Manganese impurity atoms dissolved in cobalt disilicide (CoSi$_{2}$) (space group Fm$\bar{3}$m, No. 225) (rich limits set by the pure elements or spontaneous vacancies, ignoring other compounds) was studied in r2SCAN (remark: not checked against measurements), where its equilibrium activation energy of diffusion as an interstitial, from its most stable site (Co-rich) equals 2.88 eV and its equilibrium activation energy of diffusion as an interstitial, from its most stable site (Si-rich) equals 2.88 eV.

Within LAK on r2SCAN geometries, a Zn atom (bonded to 4 O; 3.87 Å from the defect) at interstitial H (charge +1; as a hydroxyl; nearest metals Zn at 2.4 Å, In at 2.5 Å, Zn at 2.6 Å, In at 2.7 Å and Zn at 2.7 Å) in amorphous In-Zn oxide (In:Zn = 1:1) (remark: such values missed their lab check; a learned potential made the glass; includes a lasting rearrangement of the glass) is found to have a quadrupole coupling C_Q of ⁶⁷Zn of -13.4 MHz.